HSE06 run on diamond cubic Si (space group Fd-3m), As on Si's site next to interstitial F, in its lowest form at each charge finished: lowest principal value of the force dipole tensor at defect charge q = 0 (positive when it dilates the crystal) = 5.7 eV, intermediate eigenvalue of the elastic dipole tensor in charge state 0 (positive for lattice expansion) = 6.0 eV, highest principal component of the elastic dipole tensor, P_max (charge state 0, positive for expansion of the host) = 6.0 eV